Computed values

When the reactant complex of the gas-phase abstraction TaBr5 + CH3 → TaBr4 + CH3Br (doublet) is calculated with PBE0-D3(BJ)//ωB97X-D3(BJ) (remark: not checked against measurements; strong spin-orbit coupling is left out), the enthalpy at 298 K relative to the separated reactants is -24.6 kJ/mol. We ran PW6B95-D3(BJ)//ωB97X-D3(BJ) on the reactant complex of the gas-phase oxidative addition WCp2 + Si2H6 → W(SiH3)2Cp2 (spin triplet) (remark: not checked against measurements; strong spin-orbit coupling is left out) and found that its enthalpy at 298 K relative to the separated reactants is -16.3 kJ/mol. When the reactant complex (RC) for the ligand-exchange reaction ScBr3 + Si2H6 → ScHBr2 + SiH3SiH2Br in the gas phase (S = 0) is calculated with ωB97M-V//ωB97X-D3(BJ) (remark: not checked against measurements), the enthalpy at 298 K relative to the separated reactants is -47.2 kJ/mol. When the product complex of the gas-phase silylation CoCp2 + SiH4 → Co(SiH3)Cp + CpH (in the doublet electronic state) is calculated with r2SCAN-D4//ωB97X-D3(BJ) (remark: not checked against measurements), the enthalpy at 298 K relative to the separated reactants is 31.9 kJ/mol. When the reactant complex of the gas-phase oxidative addition Ru(C2H5)Cp(CO) + NH3 → RuH(C2H5)(NH2)Cp(CO) (singlet) is calculated with PW6B95-D3(BJ)//ωB97X-D3(BJ) (remark: not checked against measurements), the enthalpy at 298 K relative to the separated reactants is -44.9 kJ/mol. We ran PW6B95-D3(BJ)//ωB97X-D3(BJ) on an intermediate in the gas-phase ligand metathesis RuF5 + AlCl3 → RuClF4 + AlCl2F (quartet, with both the old and the new bonds, off the path) (remark: not checked against measurements; spin-contaminated) and found that its enthalpy at 298 K relative to the separated reactants is -198.8 kJ/mol. When an intermediate of the gas-phase ligand exchange Ni(CH2CHCH2)Cp + AlH3 → NiHCp + AlH2(CH2CHCH2) (singlet, with both the old and the new bonds) is calculated with PW6B95-D3(BJ)//ωB97X-D3(BJ) (remark: not checked against measurements), the enthalpy at 298 K relative to the separated reactants is -90.1 kJ/mol. We ran PBE0-D3(BJ)//ωB97X-D3(BJ) on the post-reaction complex for the gas-phase ligand metathesis ZrCl4 + AlI3 → ZrCl3I + AlClI2 (S = 0) (remark: not checked against measurements) and found that its enthalpy at 298 K relative to the separated reactants is -88.0 kJ/mol. We ran PW6B95-D3(BJ)//ωB97X-D3(BJ) on an intermediate in the addition reaction MoOF4 + BCl3 → Mo(BCl2O)ClF4 in the gas phase (total spin 0, having both the existing and the new bonds) (remark: not checked against measurements) and found that its enthalpy at 298 K relative to the separated reactants is 37.3 kJ/mol. When the product complex of the gas-phase reaction Ru(EtCp)2 + Si(NH2)4 → Ru(NHSi(NH2)3)(EtCp) + EtCpH (singlet; second reactant: a molecular model of an amino group; surface modeled: silicon nitride; EtCpH: 1-ethylcyclopentadiene) is calculated with ωB97M-V//ωB97X-D3(BJ) (remark: not checked against measurements), the enthalpy at 298 K relative to the separated reactants is 156.8 kJ/mol. We ran PW6B95-D3(BJ)//ωB97X-D3(BJ) on the reactant complex of the gas-phase reaction CoCp(CO) + Si(NH2)4 → CoH(NHSi(NH2)3)Cp(CO) (triplet; second reactant: a molecular model of an amino group; surface modeled: silicon nitride) (remark: not checked against measurements) and found that its enthalpy at 298 K relative to the separated reactants is -57.7 kJ/mol. We ran PW6B95-D3(BJ)//ωB97X-D3(BJ) on the reactant complex of the gas-phase reaction HN(CH3)2 + Si(NH2)(OSiH3)3 → NH3 + Si(OSiH3)3(N(CH3)2) (singlet; second reactant: a molecular model of an amino group on oxide; surface modeled: silicon oxynitride) (remark: not checked against measurements) and found that its enthalpy at 298 K relative to the separated reactants is -26.2 kJ/mol.